Computed values

crystal & theory & result \\
\hline
In$_{0.375}$Ga$_{0.625}$As$_{0.3125}$Sb$_{0.6875}$/In$_{x}$Al$_{1-x}$As (x = 0.25) heterojunction, strained to In$_{0.625}$Al$_{0.375}$As (001) & HSE06 with spin–orbit coupling & barrier height for electrons going from In$_{0.375}$Ga$_{0.625}$As$_{0.3125}$Sb$_{0.6875}$ to In$_{0.25}$Al$_{0.75}$As 0.367 eV; barrier height for holes going from In$_{0.375}$Ga$_{0.625}$As$_{0.3125}$Sb$_{0.6875}$ to In$_{0.25}$Al$_{0.75}$As 0.945 eV; computed band gap of In$_{0.375}$Ga$_{0.625}$As$_{0.3125}$Sb$_{0.6875}$ 0.371 eV; computed band gap of In$_{0.25}$Al$_{0.75}$As 1.68 eV \\
In0.5Al0.5As/GaAs0.875Sb0.125 on InP(001) & HSE06 with spin–orbit coupling & barrier height for electrons going from In$_{0.5}$Al$_{0.5}$As to GaAs$_{0.875}$Sb$_{0.125}$ -0.316 eV; barrier height for holes going from In$_{0.5}$Al$_{0.5}$As to GaAs$_{0.875}$Sb$_{0.125}$ -0.545 eV; computed band gap of In$_{0.5}$Al$_{0.5}$As 1.43 eV; computed band gap of GaAs$_{0.875}$Sb$_{0.125}$ 0.569 eV \\